r²SCAN run on Al3Sc (Pm-3m), L12 structure, in shear on (111) along [1-10], other stresses relaxed finished: length of the most stretched Al–Sc bond at 0% shear strain = 2.887 angstrom, length of the most stretched Al–Sc bond at 1.4% shear strain = 2.904 angstrom, length of the most stretched Al–Sc bond at 3.5% shear strain = 2.932 angstrom, length of the most stretched Al–Sc bond at 7% shear strain = 2.983 angstrom, length of the most stretched Al–Sc bond at 10.5% shear strain = 3.046 angstrom, length of the most stretched Al–Sc bond at 14% shear strain = 3.118 angstrom